Calculated properties

According to GGA-PBEsol, GaInN2 [R-3m] (remark: doubtful) has a hole effective mass (harmonic mean over directions) of 0.598 m0.

At the PW91 level, T2-MgAl2C2 (under 8 GPa) shows a hole effective mass (harmonic mean over directions) of 0.623 m0.

At the mBJ level, LuScP2O8 [I-4m2, no. 119] (remark: doubtful) shows a hole effective mass (harmonic mean over directions) of 7.672 m0.

At the AM05 level, GaBNP [P3m1, no. 156] ((0001) plane strained biaxially by +3.6%) (remark: doubtful: the gap is so narrow that the bands may be inverted) shows a hole effective mass (harmonic mean over directions) of 0.378 m0.

According to r²SCAN, KO3Br [R3m] (+3.6% biaxial strain in the (0001) plane, other dimensions held) (remark: doubtful) has a hole effective mass (harmonic mean over directions) of 2.843 m0.

According to DFT-LDA, half-Heusler TaCoSn has a hole effective mass (harmonic mean over directions) of 1.190 m0.

According to DFT-LDA, c-boron nitride (uniaxial [110] strain of +1.2%) has a hole effective mass (harmonic mean over directions) of 0.575 m0, a strain-induced change in total energy of 2.353 meV per atom and an applied uniaxial stress (σ > 0 for tension) of 10.81 GPa.

According to GGA-PBE, MgCdSe2 [R-3m] (remark: doubtful) has a hole effective mass (harmonic mean over directions) of 0.914 m0.